crystal; symmetry; system; functional; remark; result
argutite (GeO2); -; pair made of an oxygen monovacancy and a nitrogen atom occupying an oxygen lattice site; r2SCAN; N_O–v_O(+4) may not be converged; Eb (> 0 is attractive) for N(O) (q = +2) + V(O) (q = +2) ⇌ (N(O)–V(O)) (q = +4) 0.10 eV
Cu2S; P43212; Zn on Cu's site; DD-RSH-CAM; -; "(0/+1) defect level above the top of the valence band 1.75 eV; (0/+1) defect level below the bottom of the conduction band 0.02 eV"
Cu2TiAl; Fm-3m; neutral Al vacancy, Al-rich; r2SCAN; ends as Cu on Al's site beside a vacancy of Cu; "ΔEf without atomic relaxation 3.08 eV; ΔM_net 0.0 μB"
CuPt-ordered GaAs0.5P0.5(11-20); R3m; Ga2AsP termination above Ga2AsP, from the bulk band edges; r2SCAN; -; IP 5.2 eV
monoclinic Sr5Ti2N6; C2/c; aluminum atom occupying a titanium lattice site; r2SCAN with HSE06 band edges; -; "zero-phonon line energy E_ZPL for capture of an electron by the defect with charge 0 1.94 eV; relaxation energy for electron capture in charge state 0 0.47 eV; ⟨ħω⟩ (e⁻ capture, initial q = 0) 50 meV; lower limit on the Huang–Rhys factor for electron capture by a center of charge 0 9.4; classical electron capture barrier for charge state 0 1.14 eV; free-to-bound emission peak (radiative electron capture, initial q = 0) 1.47 eV"
MgInGaTe4; I-4; (110) surface, ending in half a plane of MgGa over Te, from the bulk band edges; r2SCAN+rVV10; -; electron affinity 3.9 eV
tetragonal ScMnRh2(001); P4/mmm; half a plane of Rh termination above ScMn; r2SCAN; -; work function φ 3.8 eV
Cu2ZnGeTe3S; Cm; Al on Ge's site; HSE06; -; "(−1/0) defect level above the top of the valence band 0.05 eV; (−1/0) defect level below the bottom of the conduction band 0.44 eV"